First-principles data

With optB88-vdW//rev-vdW-DF2, we obtain for splitting of chemisorbed HBr into bromine and hydrogen adatoms on Mo(321) pre-covered by bromine at 7.2 atoms/nm² (lateral cell area: 1.11 nm²) (remark: not checked against measurements) a Δ<sub>r</sub>E for separately adsorbed species of -2.07 eV. Calculations on the reaction N2H4* → 2 NH2* on Ru(0001) precovered with 1.9 chd per nm² (1.59 nm² cell, chd: 1,3-cyclohexadiene) with optB88-vdW//rev-vdW-DF2 (remark: not checked against measurements) yield a Δ<sub>r</sub>E for separately adsorbed species of -1.95 eV.